Computed values

TaVB2 in Amm2 / r2SCAN meta-GGA / total DOS at the Fermi energy calculated with SOC 0.24 per eV per atom / atomization energy per atom with SOC 7.00 eV per atom
Sc2Te3 in R-3m / r²SCAN+rVV10 / first-neighbor distance r(Sc–Te) 2.83 angstrom
Sr2Zn3Al2 in C2/m / r2SCAN meta-GGA / occupation n_3d per Zn atom 10 / centroid of the occupied Zn 3d PDOS (EF = 0) -7.54 eV / occupation n_3p per Al atom 3.3 / centroid of the occupied Al 3p PDOS (EF = 0) -2.40 eV
Rb2NpBr2Cl4 in I4/mmm / r²SCAN+rVV10 / ΔEf -2.2 eV per atom
Cs3Mg2PaS6 in C2/m / r²SCAN+rVV10 / band center ε_3p − E_VBM of occupied S states -1.24 eV
Nb2V3Ir in P63/mmc / r2SCAN meta-GGA / imaginary dielectric function ε2 (interband only) at 0.5 eV 88 / imaginary dielectric function ε2 (interband only) at 0.75 eV 54 / imaginary dielectric function ε2 (interband only) at 1 eV 45 / imaginary dielectric function ε2 (interband only) at 1.25 eV 38 / imaginary dielectric function ε2 (interband only) at 1.5 eV 38 / imaginary dielectric function ε2 (interband only) at 2 eV 36
C18H15ISn in P-1 / r²SCAN+rVV10 / average Bader volume of Sn 19.5 Å3 / average Bader volume of C 12.0 Å3 / average Bader volume of H 7.0 Å3 / average Bader volume of I 56.7 Å3
ZrPd3 in P63/mmc / r2SCAN meta-GGA / unscreened intraband plasma energy 3.57 eV / lowest bare plasma energy over all polarisations 3.17 eV / lowest bulk plasmon energy 10.20 eV / total solar absorptance of an opaque surface 46 % / daylight transmittance of a 10 nm film 11 % / bandwidth of hyperbolic dispersion 0.00 eV